Q: What does PBEsol on HSE06 geometries give for substitutional chromium on the hafnium site in baddeleyite-type HfO2 (charge -2, spin 2, about C1 symmetry, nucleus: O with 3 Hf at 2.05 to 2.13 Å, 3.31 Å from the atom with the most spin)?
A: The isotropic ¹⁷O HFCC is -1.51 MHz, the A_dip(¹⁷O) (A∥ = A_iso + 2A_dip) is -0.55 MHz and the spin density integrated over the atom's Voronoi cell is 0.018 electrons.

Task: estimate the HSE06 result for substitutional carbon on the silicon site paired with substitutional boron on the silicon site in low quartz (SiO2) (charge 0, spin 1/2, about C1 symmetry, nucleus: O with 2 Si at 1.60 to 1.62 Å, 2.55 Å from the atom with the most spin).
Answer: isotropic ¹⁷O HFCC -17.0 MHz, A_dip(¹⁷O) (A∥ = A_iso + 2A_dip) -4.76 MHz, e²qQ/h for ¹⁷O -5.24 MHz, η 0.31, spin density integrated over the atom's Voronoi cell 0.025 electrons and local s-channel spin population (PAW-sphere projection) 0.002 electrons